First-principles data

r²SCAN ΔSCF on r²SCAN+rVV10 geometries run on OH-terminated bixbyite Y₂O₃(111) with a bridging OH density of 3.1 nm⁻², surface Y atom (bonded to 5 O, and to Cl of the adsorbate; 1.5 Å below the adsorbate-free surface's top heavy atom; one of 3 alike) beside reacted SiMe3Cl (split into C3H9Si (on O) and Cl (on Y)), surface coverage 0.52 nm⁻² (remark: its lab check passed, but had no case like this; its calibration, in a metal, may not carry over; other products may be lower; less sure for a transition metal in a compound) finished: Y 3d5/2 BE (vs. E_vac of the adsorbate-free surface, one-point calibration to experiment) = 160.41 eV